First-principles data

At the DD-PBE0 on HSE06 geometries level, a Cd atom occupying a Ga lattice site adjacent to a Cd atom occupying a Ga lattice site in wurtzite gallium nitride (charge -1, spin 1/2, about Cs symmetry, nucleus: Ga with 4 N at 1.90 to 1.96 Å, 3.09 Å from the atom with the most spin) shows a quadrupole coupling eQVzz/h of ⁶⁹Ga of -9.82 MHz and a net spin on the atom (in its Voronoi cell) of -0.003 electrons.